Simulation summary

CuGa2AsS2 in I-4m2
functional: r²SCAN+D3(BJ)
calculated band gap: 0.46 eV

LaIrZn in P-6m2
functional: DFT (r2SCAN)
lowest optical phonon at the zone centre (negative if imaginary): 60.83 cm⁻¹

MgTaRuIr in F-43m
functional: PET-OMAD-S (machine-learned potential)
bulk modulus: 219 GPa

Rh4AgLi in Pmmm, +1.2% shear strain between [010] and [001]
functional: HISS+SOC
calculated band gap: 0.00 eV

LuCuGe in P63mc
functional: hybrid DFT (HSE06)
bulk modulus: 97 GPa

AuPd in P3m1
functional: r²SCAN+SOC
volume: 16.2 Å³ per atom

InGaB2N4 in Amm2
functional: vdW-DF-C09
mean electron effective mass: 0.28 electron masses

Ti2ZrVGe2 in P-4m2, -1.5% biaxial strain in the (001) plane
functional: r²SCAN+rVV10
density of states within about 0.2 eV of the Fermi level: 0.820 states/eV per atom

AgTi4 in I4/mmm, +4.5% shear strain between [100] and [001]
functional: PET-OMat-S (machine-learned potential)
remark: without LO-TO splitting
highest zone-center phonon frequency: 252 cm⁻¹

NaLiAu2Pb2Te4 in P2, -3% uniaxial strain along [100]
functional: hybrid DFT (HSE06)
calculated band gap: 1.22 eV

MnFePtGa in F-43m, on the lattice of MnFeNiGa
functional: MACE-MPA-0 (machine-learned potential)
remark: without LO-TO splitting
highest zone-center phonon frequency: 273 cm⁻¹

Te3SeO8 in Pm
functional: SCAN+rVV10
hole mass (harmonic mean over directions): 1.465 m_e